First-principles data

Zr8H9 [Fm-3m, cubic] / r²SCAN / density: 5.73 g/cm³ / cohesive energy: 4.34 eV/atom / states at Fermi level: 0.547 per eV per atom
Fe5Si3O12 [R-3c] / r2SCAN+U / shear modulus: 67 GPa / Young's modulus: 177 GPa
Ba2NiO3 [Cmcm] / PBE+U / largest atomic moment: 1.56 μB / magnetisation: 0.00 T / lead of parallel spins over the best other order: -90 meV per magnetic atom
CoCuSe2Br4 [Fdd2, orthorhombic] / r2SCAN+rVV10 / volume: 23.9 Å³/atom
Hg2GeSe4 [I-4, tetragonal] / r2SCAN+rVV10 / density: 7.09 g/cm³ / energy above competing phases: -13 meV/atom / cohesive energy: 2.62 eV/atom [experimental value: density 7.231 g/cm³ (low-temperature tetragonal, calculated from lattice parameters, X-ray)]
PtK2Rb2Se5 [Pmma, orthorhombic] / r2SCAN+rVV10 / volume: 28.8 Å³/atom
SnCaGeO5 [C2/c, monoclinic] / r2SCANh / formation energy: -2.31 eV/atom
IrTeCl [Pnma, orthorhombic] / r2SCAN+D4 / density: 8.55 g/cm³
RaMg2Bi2 [P-3m1] / r2SCAN+rVV10 / volume: 35.1 Å³/atom
potassium metaborate [R3, rhombohedral] / GGA-PBE / calculated band gap: 3.26 eV
MoP2O7 [Pa-3] / r2SCAN+U / calculated least direct gap: 1.39 eV
WLa6O12 [R-3, rhombohedral] / GGA-PBE / magnetic moment: 0.00 μB/atom